Calculated properties

Q: What does HSE06+D3(BJ) give for W substituting for Mo in MoReSn2S8 in P-6m2 (1 in 4) (remark: doubtful: the cells may differ in a second way, such as a distortion that only some of them made, so their differences needn't come from the stated change)?
A: The density of states within about 0.4 eV of the Fermi level is 0.076 states/eV per atom.

Task: estimate the rSCAN result for CuI₂Cl in P2₁/m, no. 11 (remark: doubtful: it includes the strain energy of another functional's geometry).
Answer: formation energy -0.39 eV per atom

Q: What does DFT-r2SCAN give for a neutral missing molybdenum atom (v_{Mo}) in HfWMo₂Si₈ in Cmmm, no. 65 (24-atom simulation cell)?
A: The density of states within about 0.4 eV of the Fermi level is 0.286 states/eV per atom.

Q: What does DFT-r2SCAN give for a neutral calcium-on-magnesium antisite (Ca_{Mg}) in Ca₂Mg₂CuP₃ in P6₃/mmc, no. 194 (48-atom simulation cell) (remark: doubtful)?
A: The computed widest gap near the Fermi level is 0.752 eV.

Q: What does HSEsol give for VMoRu in P4/nmm, no. 129?
A: The density of states within about 0.2 eV of the Fermi level is 0.477 states/eV per atom.

Task: estimate the DFT-PBEsol result for Gd3BiO7 in Cmcm.
Answer: lattice constant a 7.554 Å, lattice constant b 10.72 Å and lattice constant c 7.673 Å

Q: What does HSEsol give for a 2D form of In₂TeSe in P3̄m1, no. 164 (1 monolayer)?
A: The computed smallest direct gap is 1.834 eV.

Task: estimate the MS0 result for rhodium incorporated on the tungsten sublattice (Rh_{W}) in tungstenite (WS₂) in P6₃/mmc, no. 194 (on 1 of 8 sublattice sites) (remark: doubtful: the moment doesn't fit the electron count, so bands are partly filled on this k-mesh).
Answer: net spin moment of the cell 2.236 μB and largest spin moment on one atom 0.765 μB

Task: estimate the DFT-r2SCAN result for a neutral In vacancy in Ni5InP in P4/mmm (28-atom cell).
Answer: mean outward shift of the defect site's first shell of neighbours -0.099 Å and largest shift of a host atom 0.180 Å

Q: What does HSE06+BSE give for Ba₃W₂O₉ in R3̄c, no. 167?
A: The binding energy of the lowest direct exciton is 1.273 eV, the energy of the lowest bright exciton is 4.099 eV and the refractive index at 589 nm with excitons is 2.110.

Q: What does DFT-r2SCAN give for Sc₅PS₄ in Immm, no. 71?
A: The density of states within about 0.2 eV of the Fermi level is 0.462 states/eV per atom.

Q: What does DFT-HSE06 give for a neutral mercury-on-selenium antisite (Hg_{Se}) (site 3 of 4) in HgZn₃S₂Se₂ in P3m1, no. 156 (48-atom simulation cell)?
A: The computed widest gap near the Fermi level is 0.911 eV and the computed gap between filled and empty levels is 0.911 eV.

Task: estimate the DFT-HSE06 result for a (100) slab of Ta₂NbGa₂ in P4/mbm, no. 127 (13.7 Å thick film).
Answer: computed band gap 0.00 eV

Q: What does DFT-HSE06 give for Hf₃SnO₈ in C2/m, no. 12?
A: The computed widest gap near the Fermi level is 4.510 eV and the computed gap between filled and empty levels is 4.510 eV.

Q: What does DFT-PBEsol give for antimony incorporated on the phosphorus sublattice (Sb_{P}) (site 3 of 5) in Nb₈As₃P₅ in Pmm2, no. 25 (Sb doping level: 10%)?
A: The density of states within about 0.4 eV of the Fermi level is 0.289 states/eV per atom.

Q: What does r2SCAN+rVV10 give for a sheet of Pt3SSe2Te3 in Cm (2 layers)?
A: The mean distance to the nearest neighbour is 2.557 Å, the height between the outermost atoms is 8.045 Å and the mean spacing of the layers is 5.227 Å.